DFT results

Within r²SCAN with spin-orbit coupling, ordered Ba0.5Sr0.5AgAs (P-3m1) is found to have a VBM spin splitting (r2SCAN) of 0.000 meV, an αR (VBM, r2SCAN) of 0.00 eV Å, a CB-edge spin splitting Δc from r2SCAN of 0.000 meV, a r²SCAN conduction-band-edge Rashba constant of 0.00 eV Å and a valley splitting Δv of the valence band edge at the r²SCAN level of 0.000 meV.